| Formula | Case | Theory | Remark | C_Q (e²qQ/h) of ¹⁷O [MHz] |
|---|---|---|---|---|
| amorphous InGaZnO4 (a-InGaZnO4) | O atom (bonded to 1 In, 1 Ga and 1 Zn at 1.90 to 2.11 Å), defect-free, quenched sample 4 | LAK on r²SCAN geometries | such values missed their lab check; a learned potential made the glass | 4.43 |